Computed values

According to rev-vdW-DF2, ordered HgSe0.75S0.25 (space group Pm) (remark: doubtful: the cell and its end members may not have kept one structure) has a mixing energy relative to HgS and HgSe in the Pnma structure of 3.638 meV atom⁻¹. At the vdW-DF2 level, Mg_Nb (7-fold site) in Nb5Te4 (space group I4/m) (site fraction 1/15) shows a density of electronic states g(E) within roughly 0.4 eV on either side of the Fermi level of 0.497 states/eV per atom.